r2SCAN predicts that an O atom (bonded to 1 In, 2 Ga and 1 Zn; 2.85 Å from the defect) at an O vacancy (charge 0; the missing O was bonded to 2 Ga and 1 Zn; nearest metals Ga at 1.4 Å, Ga at 1.5 Å, Zn at 2.8 Å, In at 2.9 Å and In at 3.4 Å) in amorphous form of InGaZnO4 (remark: such values missed their lab check; a learned potential made the glass; includes a lasting rearrangement of the glass; the sign means little, as η is near 1) has a ¹⁷O quadrupole coupling C_Q (eQV_zz/h) of 2.96 MHz and a ηQ of 0.94. PBEsol gives perovskite-phase SrTiO3 with Ba occupying 1 of the Sr sites in 4 formula units ((111) layer, in-plane strain εxx = εyy = -2%, Pm space group) (remark: not checked against measurements; for one orientation of the dopants) a lowest Γ-point optical phonon frequency (20-atom cell, no LO-TO splitting) of 41 cm⁻¹ and a highest Γ-point optical phonon frequency (20-atom cell, without LO-TO splitting) of 840 cm⁻¹.